gaseous Pt(CO)2(CNMe), name: dicarbonyl(methyl isocyanide)platinum | CCSD(T)//ωB97X-D3(BJ) (remark: not checked against measurements) | VIE 8.24 eV | adiabatic ionization potential 7.39 eV | vertical electron affinity 0.32 eV | adiabatic electron affinity (EA_a) 0.76 eV | anion VDE 1.24 eV
gaseous LaCl2(OEt), name: dichloro(ethoxo)lanthanum | PBE0-D3(BJ)//ωB97X-D3(BJ) (remark: not checked against measurements) | VIE 9.67 eV | adiabatic ionization potential 9.03 eV | vertical electron affinity 0.98 eV | adiabatic electron affinity (EA_a) 1.04 eV | anion VDE 1.19 eV
gaseous Pd(OH)(dmap), name: (1-dimethylamino-2-propoxo)(hydroxo)palladium | PBE0-D3(BJ)//ωB97X-D3(BJ) (remark: not checked against measurements) | VIE 7.67 eV | vertical electron affinity 0.81 eV | adiabatic electron affinity (EA_a) 1.43 eV | anion VDE 1.92 eV
gaseous Co(MeCp)(chd), name: (1,3-cyclohexadiene)(methylcyclopentadienyl)cobalt | r2SCAN-D4//ωB97X-D3(BJ) (remark: not checked against measurements; the double hybrid and the other functionals disagree) | VIE 6.58 eV | adiabatic ionization potential 6.22 eV | adiabatic electron affinity (EA_a) -0.13 eV | anion VDE 0.24 eV
gaseous WCl5(NiPr2), name: pentachloro(diisopropylamido)tungsten | B2GP-PLYP-D3(BJ)//ωB97X-D3(BJ) (remark: not checked against measurements) | VIE 9.45 eV | vertical electron affinity 3.16 eV | adiabatic electron affinity (EA_a) 3.36 eV | anion VDE 3.43 eV
gaseous ZnEt(iPr), name: ethyl(isopropyl)zinc | CCSD(T)//ωB97X-D3(BJ) | VIE 8.43 eV